First-principles data

Calculations on Be₂Sn₂As₃P (C2) with r2SCAN meta-GGA yield a formation energy per atom of -0.3 eV atom⁻¹.

Calculations on thortveitite-type Cd₂As₂O₇ with r2SCAN meta-GGA yield a theoretical density of 5.33 g/cm3, a formation energy with respect to competing phases of 9 meV/atom and a cohesion energy of 3.91 eV atom⁻¹.

Calculations on Rb₂AgIn₇(1 1 1) (P4mm) with r2SCAN meta-GGA yield a specific surface energy of 0.5 J/m2.

Calculations on Y2Pt3Cu (R-3m) with r2SCAN meta-GGA yield a net magnetic moment μ of 0.0 Bohr magnetons per atom.

With r2SCAN+rVV10, we obtain for AgCuCdSiSe₄ (I-4) a theoretical density of 5.52 g/cm3, a formation energy with respect to competing phases of 18 meV/atom and a cohesion energy of 3.45 eV atom⁻¹.

Calculations on Li₂BrCl (P4/mmm) with r2SCAN meta-GGA yield a formation energy per atom of -1.9 eV atom⁻¹.

Calculations on stannite Cu₂BeSnS₄ with HSE06 hybrid DFT yield a calculated minimum vertical gap between the valence and conduction bands of 1.17 eV and a calculated E_gap with SO coupling of 1.17 eV.

Calculations on pyrochlore Lu₂Ti₂O₇ (Fd-3m) with HSE06 hybrid DFT yield a formation energy per atom of -3.4 eV atom⁻¹.

With r2SCAN meta-GGA, we obtain for Mo₂Cr (Cmcm) a maximum atomic magnetic moment μ_max of 1.24 μ_B, a saturation magnetisation μ_0M_s of 0.00 T, a spin polarization ratio at the Fermi energy (absolute value) of 0.00 % and a magnetic energy difference ΔE = E_other − EFM (lowest-energy other order) of -20 meV per magnetic atom.

With DFT (PBEsol), we obtain for HfMn₃ (P3m1) a maximum atomic magnetic moment μ_max of 2.99 μ_B, a saturation magnetisation μ_0M_s of 0.00 T, a spin polarization ratio at the Fermi energy (absolute value) of 0.00 % and a magnetic energy difference ΔE = E_other − EFM (lowest-energy other order) of -25 meV per magnetic atom.

With r2SCAN meta-GGA, we obtain for Sr3Ga4 (Immm) a theoretical density of 4.46 g/cm3, a formation energy with respect to competing phases of 13 meV/atom, a cohesion energy of 2.92 eV atom⁻¹ and a DOS at the Fermi level of 0.59 per eV per atom.

With an optimally tuned hybrid, we obtain for Nd₂Si₂O₇ (P2₁/c) (remark: 4f levels left out) a calculated Eg of 7.7 eV.